LiAgMgI4 [I-4] was studied in HSE06, where its Heyd–Scuseria–Ernzerhof (HSE06) bulk modulus B equals 10 GPa, its shear modulus (HSE06) equals 5 GPa and its modulus of elasticity (HSE06) equals 13 GPa.

Mg2SeS [P-4m2] was studied in HSE06, where its Heyd–Scuseria–Ernzerhof (HSE06) bulk modulus B equals 54 GPa, its shear modulus (HSE06) equals 19 GPa and its modulus of elasticity (HSE06) equals 52 GPa.

Within HSE06, Zn2BeO3 [Cmc21] is found to have a Heyd–Scuseria–Ernzerhof (HSE06) bulk modulus B of 168 GPa, a shear modulus (HSE06) of 73 GPa and a modulus of elasticity (HSE06) of 190 GPa.

Within HSE06, SrTa$_{2}$Nb$_{2}$O$_{6}$ (strontium tantalum niobium oxide) [No. 123] is found to have a Heyd–Scuseria–Ernzerhof (HSE06) bulk modulus B of 223 GPa, a shear modulus (HSE06) of 129 GPa and a modulus of elasticity (HSE06) of 324 GPa.